Calculated properties

Within PBE+D3(BJ), Cs3 La2 Lu1 S6 [C2/m] (remark: doubtful: it includes the strain energy of another functional's geometry) is found to have an energy of mixing from CsLuS2 and CsLaS2 in the R-3m structure of 11.72 meV/atom.